DFT results

Crystal, Space group, Case, Theory, Remark, Surface energy σ [J m⁻²]
Al2Ru3Ti, #123, "(110) facet, film thickness 8.5 Å", r2SCAN+D3(BJ), doubtful: it includes the strain energy of another functional's geometry, 3.0